crystal, symmetry, system, theory, remark, "distance from the Ar atom to its nearest neighbour, Ti (charge +2) [Å]"
rutile titanium(IV) oxide, P4₂/mnm, Arᵢ center, DD-RSH-CAM, the guest may have taken a host atom's site, 2.42